Calculated properties

Crystal, Space group, Functional, Hole effective density of states (Nv) at 300 K [per cm³], Separation of the two highest valence bands in the VBM spin channel [eV], Separation of the valence-band edges of the two spin channels [eV]
K₂MnV₄O₁₂, "P2₁/c, #14", r²SCAN+U, 1.4e+20, 0.00, 1.62
Rb₃Tl₂PuO₆, "C2/m, #12", r2SCAN, 1.9e+20, 0.03, 0.06
KTlWF₆, "P-31c, #163", r²SCAN+U, 2.2e+20, 0.03, 2.40
Ba₃Cu₃Sc₄O₁₂, "I4/mcm, #140", r2SCAN, 1.1e+20, 0.00, 0.90
TlPuSbO6, Cm, r2SCAN, 4.3e+20, 0.43, 0.66
Ac2FePuO8, P-1, r²SCAN+U, 3e+20, 0.08, 0.13
NiCr(PO₄)₂, "P1, #1", r²SCAN+U, 3.2e+20, 0.00, 0.16
SrMn(PO4)2, P-3, r²SCAN+U, 2.7e+20, 0.00, 0.05
AcInPuO₆, "P-31c, #163", r2SCAN, 5.9e+20, 0.00, 1.07
PbGdF₅, "C2/c, #15", r2SCAN, 4e+20, 0.01, 0.07
MnSc₃Se₆, "R-3, #148", r2SCAN, 2.6e+20, 0.03, 0.25
C₁₀H₁₆CoN₂O₄S₄, "P2₁/c, #14", r²SCAN+rVV10, 4.4e+20, 0.00, 0.16